DFT results

We ran LDA on In-substituted wurtzite Ga0.75Sc0.25N (16.7% cation-site substitution) (no applied stress, one quasirandom Ga28Sc12In8N48 supercell, single-domain homogeneous reversal by way of the h-BN-type structure) (remark: the same calculation in r2SCAN+rVV10 missed its lab check; real films switch at far lower fields) and found that its homogeneous-switching coercive field from the path's steepest slope, forward is 21.7 MV/cm and its theoretical intrinsic coercivity from the steepest slope of the polarization-reversal path, backward is 22.3 MV/cm.
We ran r2SCAN+rVV10 on B-substituted wurtzite GaN (8.33% cation-site substitution) ((0001) film, +2% biaxial strain, Ga44B4N48 SQS cell, homogeneous polarization switching via the h-BN-like structure) (remark: this method missed its lab check; real films switch at far lower fields) and found that its homogeneous-switching coercive field from the path's steepest slope, forward is 36.6 MV/cm and its theoretical intrinsic coercivity from the steepest slope of the polarization-reversal path, backward is 36.8 MV/cm.
When La-substituted wurtzite Al0.75Sc0.25N (2.08% cation-site substitution) (no applied stress, one quasirandom Al35Sc12LaN48 supercell, single-domain homogeneous reversal by way of the h-BN-type structure) is calculated with LDA (remark: the same calculation in r2SCAN+rVV10 missed its lab check; real films switch at far lower fields), the homogeneous-switching coercive field from the path's steepest slope, forward is 14.7 MV/cm and the theoretical intrinsic coercivity from the steepest slope of the polarization-reversal path, backward is 13.7 MV/cm.
When polar orthorhombic (Pca21) Hf0.5Zr0.5O2 with Pb on 6.25% of the cation sites and compensating vacancies on 3.12% of the O sites (stress-free, single Hf15Zr15Pb2O62 special quasirandom structure, collective polarization reversal through the Pbcm intermediate with oxygen crossing the cation planes) is calculated with r2SCAN (remark: the same calculation in r2SCAN+rVV10 missed its lab check; real films switch at far lower fields), the homogeneous-switching coercive field from the path's steepest slope, forward is 15.9 MV/cm and the theoretical intrinsic coercivity from the steepest slope of the polarization-reversal path, backward is 15.9 MV/cm.
When the polar orthorhombic Pca2_1 phase of HfO2 with 12.5% of its cations replaced by Y plane by plane in adjacent planes normal to its a axis and 3.12% of its O sites vacant for charge compensation (zero stress, Hf28Y4O62 supercell, homogeneous switching with the polar and spacer layers exchanging roles) is calculated with r2SCAN+rVV10 (remark: this method missed its lab check; real films switch at far lower fields), the homogeneous-switching coercive field from the path's steepest slope, forward is 9.7 MV/cm and the theoretical intrinsic coercivity from the steepest slope of the polarization-reversal path, backward is 8.8 MV/cm.
We ran r2SCAN on polar orthorhombic (Pca21) ZrO2 with Zn on 6.25% of the cation sites and compensating vacancies on 3.12% of the O sites (stress-free, single Zr30Zn2O62 special quasirandom structure, collective polarization reversal through the Pbcm intermediate with oxygen crossing the cation planes) (remark: the same calculation in r2SCAN+rVV10 missed its lab check; includes an atom's hop to another site; real films switch at far lower fields) and found that its homogeneous-switching coercive field from the path's steepest slope, forward is 20.6 MV/cm and its theoretical intrinsic coercivity from the steepest slope of the polarization-reversal path, backward is 11.2 MV/cm.
When Hf0.5Zr0.5O2 (polar orthorhombic, No. 29) doped with Sc and Ta on 6.25% and 6.25% of the cation sites respectively (stress-free, single Hf14Zr14Sc2Ta2O64 special quasirandom structure, collective polarization reversal through the Pbcm intermediate with oxygen crossing the cation planes) is calculated with PBEsol (remark: the same calculation in r2SCAN+rVV10 missed its lab check; real films switch at far lower fields), the homogeneous-switching coercive field from the path's steepest slope, forward is 16.3 MV/cm and the theoretical intrinsic coercivity from the steepest slope of the polarization-reversal path, backward is 16.2 MV/cm.
When Pca2_1 HfO2:Si with 3.12% Si on the cation sublattice and 3.12% uncompensated O vacancies on the O sublattice (unstressed, a single quasi-random Hf31SiO62 supercell, uniform P reversal in which polar and spacer layers trade places) is calculated with PBEsol (remark: the same calculation in r2SCAN+rVV10 missed its lab check; real films switch at far lower fields), the homogeneous-switching coercive field from the path's steepest slope, forward is 19.0 MV/cm and the theoretical intrinsic coercivity from the steepest slope of the polarization-reversal path, backward is 10.4 MV/cm.
When polar orthorhombic (Pca21) HfO2 with Be on 3.12% of the cation sites and compensating vacancies on 1.56% of the O sites (stress-free, one quasi-random Hf31BeO63 cell, uniform polarization reversal with oxygen crossing the cation planes, through Pbcm) is calculated with r2SCAN+rVV10 (remark: this method missed its lab check; real films switch at far lower fields), the homogeneous-switching coercive field from the path's steepest slope, forward is 25.0 MV/cm and the theoretical intrinsic coercivity from the steepest slope of the polarization-reversal path, backward is 17.1 MV/cm.
When polar orthorhombic (Pca2_1) ZrO2, Y on 6.25% of cation sites, compensating O vacancies on 1.56% of O sites, uncompensated O vacancies on 3.12% of O sites (stress-free, single Zr30Y2O61 special quasirandom structure, collective polarization reversal through the Pbcm intermediate with oxygen crossing the cation planes) is calculated with r2SCAN (remark: the same calculation in r2SCAN+rVV10 missed its lab check; real films switch at far lower fields), the homogeneous-switching coercive field from the path's steepest slope, forward is 14.9 MV/cm and the theoretical intrinsic coercivity from the steepest slope of the polarization-reversal path, backward is 13.0 MV/cm.
We ran r2SCAN+rVV10 on polar orthorhombic (Pca21) ZrO2 with Ti on 6.25% of the cation sites ((111) film at +2% biaxial strain, one quasi-random Zr30Ti2O64 cell, uniform polarization reversal through the tetragonal structure) (remark: this method missed its lab check; real films switch at far lower fields) and found that its homogeneous-switching coercive field from the path's steepest slope, forward is 8.1 MV/cm and its theoretical intrinsic coercivity from the steepest slope of the polarization-reversal path, backward is 8.1 MV/cm.
When Ce-alloyed polar Pca2₁ Hf0.5Zr0.5O2 with Ce on 6.25% of cation sites (Hf15Zr15Ce2O64 SQS (one configuration), (111) film strained biaxially by +2%, collective polarization reversal with role reversal of polar and spacer layers) is calculated with r2SCAN (remark: the same calculation in r2SCAN+rVV10 missed its lab check; another path to the same state is lower; real films switch at far lower fields), the homogeneous-switching coercive field from the path's steepest slope, forward is 10.1 MV/cm and the theoretical intrinsic coercivity from the steepest slope of the polarization-reversal path, backward is 10.3 MV/cm.
We ran PBEsol on polar orthorhombic (Pca21) HfO2 with W on 6.25% of the cation sites and compensating vacancies on 3.12% of the cation sites (stress-free, one quasi-random Hf29W2O64 cell, uniform polarization reversal through the tetragonal structure) (remark: the same calculation in r2SCAN+rVV10 missed its lab check; the tetragonal structure is distorted; real films switch at far lower fields) and found that its homogeneous-switching coercive field from the path's steepest slope, forward is 13.7 MV/cm and its theoretical intrinsic coercivity from the steepest slope of the polarization-reversal path, backward is 13.3 MV/cm.
We ran r2SCAN+rVV10 on La-substituted wurtzite Al0.75Sc0.25N (16.7% cation-site substitution) ((0001) film, 0% biaxial strain, Al28Sc12La8N48 SQS cell, homogeneous polarization switching via the h-BN-like structure) (remark: this method missed its lab check; real films switch at far lower fields) and found that its homogeneous-switching coercive field from the path's steepest slope, forward is 26.9 MV/cm and its theoretical intrinsic coercivity from the steepest slope of the polarization-reversal path, backward is 28.7 MV/cm.
We ran r2SCAN+rVV10 on polar orthorhombic (Pca21) Hf0.5Zr0.5O2 with Gd on 6.25% of the cation sites and F on 3.12% of the anion sites (stress-free, one quasi-random Hf15Zr15Gd2O62F2 cell, uniform polarization reversal with the polar and spacer layers swapping roles) (remark: this method missed its lab check; real films switch at far lower fields) and found that its homogeneous-switching coercive field from the path's steepest slope, forward is 12.9 MV/cm and its theoretical intrinsic coercivity from the steepest slope of the polarization-reversal path, backward is 8.7 MV/cm.
We ran r2SCAN on polar orthorhombic (Pca21) HfO2 with Ba on 3.12% of the cation sites and compensating vacancies on 1.56% of the O sites (Hf31BaO63 SQS (one configuration), (111) film strained biaxially by +1%, collective polarization reversal with role reversal of polar and spacer layers) (remark: the same calculation in r2SCAN+rVV10 missed its lab check; real films switch at far lower fields) and found that its homogeneous-switching coercive field from the path's steepest slope, forward is 11.5 MV/cm and its theoretical intrinsic coercivity from the steepest slope of the polarization-reversal path, backward is 9.6 MV/cm.
We ran PBEsol on polar orthorhombic (Pca21) HfO2 with La on 6.25% of the cation sites and compensating vacancies on 1.56% of the O sites (stress-free, one quasi-random Hf30La2O63 cell, uniform polarization reversal through the tetragonal structure) (remark: the same calculation in r2SCAN+rVV10 missed its lab check; the tetragonal structure is distorted; real films switch at far lower fields) and found that its homogeneous-switching coercive field from the path's steepest slope, forward is 18.8 MV/cm and its theoretical intrinsic coercivity from the steepest slope of the polarization-reversal path, backward is 11.4 MV/cm.
When Ce-alloyed polar Pca2₁ HfO2 with Ce on 6.25% of cation sites ((111)-oriented film at -1% epitaxial strain, biaxial, one Hf30Ce2O64 special quasirandom structure, uniform switching through the Pbcm phase, oxygen ions passing through the cation planes) is calculated with r2SCAN (remark: the same calculation in r2SCAN+rVV10 missed its lab check; real films switch at far lower fields), the homogeneous-switching coercive field from the path's steepest slope, forward is 18.8 MV/cm and the theoretical intrinsic coercivity from the steepest slope of the polarization-reversal path, backward is 18.6 MV/cm.
When polar orthorhombic (Pca21) HfO2 with Fe on 18.8% of the cation sites and compensating vacancies on 4.69% of the O sites (stress-free, single Hf26Fe6O61 special quasirandom structure, collective polarization reversal through the Pbcm intermediate with oxygen crossing the cation planes) is calculated with r2SCAN (remark: the same calculation in r2SCAN+rVV10 missed its lab check; an electronic state is unsure; real films switch at far lower fields), the homogeneous-switching coercive field from the path's steepest slope, forward is 20.5 MV/cm and the theoretical intrinsic coercivity from the steepest slope of the polarization-reversal path, backward is 22.8 MV/cm.
When polar orthorhombic (Pca21) ZrO2 with Mg on 3.12% of the cation sites and compensating vacancies on 1.56% of the O sites ((001)-oriented film at +2% epitaxial strain, biaxial, one Zr31MgO63 special quasirandom structure, uniform switching through the Pbcm phase, oxygen ions passing through the cation planes) is calculated with r2SCAN (remark: the same calculation in r2SCAN+rVV10 missed its lab check; real films switch at far lower fields), the homogeneous-switching coercive field from the path's steepest slope, forward is 14.6 MV/cm and the theoretical intrinsic coercivity from the steepest slope of the polarization-reversal path, backward is 14.6 MV/cm.
When B-substituted wurtzite GaN (4.17% cation-site substitution) ((0001) film, +1% biaxial strain, Ga46B2N48 SQS cell, homogeneous polarization switching via the h-BN-like structure) is calculated with r2SCAN+rVV10 (remark: this method missed its lab check; real films switch at far lower fields), the homogeneous-switching coercive field from the path's steepest slope, forward is 40.9 MV/cm and the theoretical intrinsic coercivity from the steepest slope of the polarization-reversal path, backward is 40.8 MV/cm.
When polar orthorhombic (Pca21) ZrO2 with Ca on 3.12% of the cation sites and compensating vacancies on 1.56% of the O sites (Zr31CaO63 SQS (one configuration), (001) film strained biaxially by +3%, collective polarization reversal with role reversal of polar and spacer layers) is calculated with r2SCAN+rVV10 (remark: this method missed its lab check; the path passes a structure below both polar states; real films switch at far lower fields), the homogeneous-switching coercive field from the path's steepest slope, forward is 25.6 MV/cm and the theoretical intrinsic coercivity from the steepest slope of the polarization-reversal path, backward is 26.5 MV/cm.
When polar orthorhombic (Pca21) Hf0.5Zr0.5O2 with Y on 6.25% of the cation sites and compensating vacancies on 1.56% of the O sites ((111) film at +3% biaxial strain, one quasi-random Hf15Zr15Y2O63 cell, uniform polarization reversal with oxygen crossing the cation planes, through Pbcm) is calculated with r2SCAN (remark: the same calculation in r2SCAN+rVV10 missed its lab check; real films switch at far lower fields), the homogeneous-switching coercive field from the path's steepest slope, forward is 19.2 MV/cm and the theoretical intrinsic coercivity from the steepest slope of the polarization-reversal path, backward is 17.8 MV/cm.
We ran PBEsol on Hf0.5Zr0.5O2, polar orthorhombic phase (Pca21) (Hf16Zr16O64 SQS (one configuration), (001) film strained biaxially by -2%, collective polarization reversal with role reversal of polar and spacer layers) (remark: the same calculation in r2SCAN+rVV10 missed its lab check; real films switch at far lower fields) and found that its homogeneous-switching coercive field from the path's steepest slope, forward is 15.6 MV/cm and its theoretical intrinsic coercivity from the steepest slope of the polarization-reversal path, backward is 15.5 MV/cm.